r2SCAN predicts that AuCuIn₂Sn₄ (P3̄m1) (biaxially strained by -0.8% in the (101̄0) plane) has a c-axis lattice parameter of 11.62 Å, a crystal density of 8.069 g/cm³, a ⟨dNN⟩ of 2.790 Å, a shortest Au–X distance (X in the first shell) of 2.824 Å, a distance from gold to the furthest atom in its first coordination sphere of 3.007 Å and a strain perpendicular to the (101̄0) plane of 0.879 %.

r2SCAN predicts that In₆O₁₂W (R3̄) (+0.5% axial strain in the [11̄00] direction) has a c-axis lattice parameter of 8.961 Å, a crystal density of 7.493 g/cm³, a ⟨dNN⟩ of 2.026 Å, a shortest O–X distance (X in the first shell) of 1.930 Å, a distance from oxygen to the furthest atom in its first coordination sphere of 2.256 Å and a mean transverse strain ε_trans of -0.166 %. Experimentally, unstrained In6O12W (rhombohedral, R-3) has a = 9.48, c = 8.941 Å (powder, X-ray diffraction).

PBE gives NbO₆Sr₂Ti (P4/mmm) (biaxially strained by +1.6% in the (100) plane) a c-axis lattice parameter of 8.129 Å, a crystal density of 5.206 g/cm³, a ⟨dNN⟩ of 2.156 Å, a shortest Ti–X distance (X in the first shell) of 1.986 Å, a distance from titanium to the furthest atom in its first coordination sphere of 2.035 Å and a strain perpendicular to the (100) plane of -0.832 %.

PBEsol predicts that Se₈Ti₃Zr (P4̄m2) (biaxially strained by +1% in the (100) plane) has a c-axis lattice parameter of 10.40 Å, a crystal density of 5.255 g/cm³, a ⟨dNN⟩ of 2.523 Å, a shortest Ti–X distance (X in the first shell) of 2.495 Å, a distance from titanium to the furthest atom in its first coordination sphere of 2.581 Å and a strain perpendicular to the (100) plane of -0.212 %.